Crystal & Space group & Method & Result \\
\hline
monoclinic Cu₂ZnSiSeS₃ & Pc & r2SCAN & D_calc 4.40 g/cm³; E_compound − E_competing phases 11 meV per atom; cohesion energy 3.79 eV atom⁻¹ \\
orthorhombic HoThNi₂ & Amm2 & r2SCAN & D_calc 10.52 g/cm³; E_compound − E_competing phases -17 meV per atom; DOS(E_F) 0.94 per eV per atom \\
spinel Y₂CdSe₄ & - & r2SCAN & D_calc 4.99 g/cm³; E_compound − E_competing phases 3 meV per atom; cohesion energy 4.57 eV atom⁻¹ \\
triclinic Ag₂InGaSeS₃ & P1 & r2SCAN & D_calc 5.01 g/cm³; E_compound − E_competing phases 9 meV per atom; cohesion energy 3.37 eV atom⁻¹ \\
hexagonal Ti₅MoN₆ & P6₃/mmc & r2SCAN & D_calc 6.07 g/cm³; E_compound − E_competing phases 60 meV per atom; cohesion energy 6.46 eV atom⁻¹; DOS(E_F) 0.48 per eV per atom \\
orthorhombic Ba₃HgIn & Pmc2₁ & r2SCAN+rVV10 & D_calc 5.76 g/cm³; E_compound − E_competing phases 75 meV per atom; cohesion energy 2.45 eV atom⁻¹; DOS(E_F) 0.79 per eV per atom \\
Rb4Au6Se3S2 & P31m & r2SCAN+rVV10 & D_calc 6.80 g/cm³; E_compound − E_competing phases 7 meV per atom; cohesion energy 3.38 eV atom⁻¹ \\
hexagonal MnAl₂Si & P6₃/mmc & r2SCAN & D_calc 4.17 g/cm³; E_compound − E_competing phases 58 meV per atom; cohesion energy 3.96 eV atom⁻¹; DOS(E_F) 0.30 per eV per atom \\
orthorhombic BaZn₂ & Imma & r2SCAN+rVV10 & D_calc 5.92 g/cm³; E_compound − E_competing phases 22 meV per atom; cohesion energy 2.06 eV atom⁻¹; DOS(E_F) 0.54 per eV per atom \\
Ni3Ti-type HfPt₃ & - & r2SCAN & D_calc 19.70 g/cm³; E_compound − E_competing phases -148 meV per atom; cohesion energy 7.00 eV atom⁻¹; DOS(E_F) 0.09 per eV per atom \\
monoclinic K₂TeBr₂Cl₄ & P2₁/c & r2SCAN+rVV10 & D_calc 3.12 g/cm³; E_compound − E_competing phases 3 meV per atom; cohesion energy 2.78 eV atom⁻¹ \\
antiperovskite Ca₃BiN & Pm3̄m & r2SCAN+rVV10 & D_calc 4.95 g/cm³; E_compound − E_competing phases -130 meV per atom; cohesion energy 4.05 eV atom⁻¹ \\